First-principles data

Within r²SCAN+SOC, the (110) surface of ThSe [Pm-3m] (5.1 Å film) is found to have a surface energy σ of 0.98 J m⁻². a (110)-oriented tetragonal Sr₄ZnIn surface [P4/mmm] (5.6 Å film) was studied in PBEsol, where its surface energy σ equals 0.48 J m⁻². Within r²SCAN, a (100)-oriented monoclinic Ba₂CdB₂O₆ surface [C2/m] (12.7 Å film) is found to have a surface energy σ of 0.81 J m⁻². Within mBEEF, a (100)-oriented orthorhombic Y₂RhNiAl surface [Imm2] (4.1 Å film) (remark: doubtful: it includes the strain energy of another functional's geometry) is found to have a surface energy σ of 1.29 J m⁻². Within PBEsol, a (112̄0)-oriented trigonal SrCoSeO₆ surface [P312] (4.9 Å film) is found to have a surface energy σ of 0.73 J m⁻². The (11-20) surface of Ga3Al2P2Sb3 [R3m] (8.3 Å film) was studied in r²SCAN, where its surface energy σ equals 0.56 J m⁻². a (100)-oriented orthorhombic Ag₃CuIn surface [Pnma] (7.0 Å film) was studied in PET-OMAD-S (machine-learned potential), where its surface energy σ equals 1.21 J m⁻². Within SOGGA, a (110)-oriented cubic HfRhCuZn surface [F4̄3m] (8.7 Å film) (remark: doubtful: it includes the strain energy of another functional's geometry) is found to have a surface energy σ of 1.87 J m⁻².